Simulation summary

At the HSE03 level, the (110) surface of WCs2Br6 (No. 225) (11.2 Å thick) (remark: doubtful) shows a calculated band gap of 0.4 eV. According to DFT-r2SCAN, a Ge<sub>Sn</sub> center in cubic Nb<sub>3</sub>Sn (1/8 substitution) has a density of states within about 0.4 eV of the Fermi level of 1.073 states/eV per atom. At the DFT-r2SCAN level, the (100) surface of SrAg2Te2 (I4/mmm) (8.4 Å film) shows a mean distance to the nearest neighbour of 2.851 Å, a distance between the film's outermost nuclei of 7.419 Å and a shortest distance between two atoms of 2.729 Å. According to DFT (LDA), the (100) facet of ScPt<sub>2</sub>Zn (I-4m2, no. 119) (slab thickness = 5.7 Å) has a density of states within about 0.2 eV of the Fermi level of 0.701 states/eV per atom. According to DFT-r2SCAN, Mg<sub>6</sub>Zn<sub>2</sub>Se<sub>5</sub>STe<sub>2</sub> (Fmm2, no. 42) has a formation energy of -1.2 eV/atom. According to DFT-PBEsol, a (0001) film of Ni<sub>2</sub>Sn<sub>3</sub> (slab thickness of about 12 Å) has a work function of 4.0 eV. According to DFT-PBEsol, InGaAl2P2SbAs (Cm) has a formation energy of -0.2 eV/atom. At the rMS-RPBEl level, the (10-10) surface of Zr3RuRh2 (P-3m1) (8.0 Å film) shows a density of states within about 0.2 eV of the Fermi level of 0.702 states/eV per atom.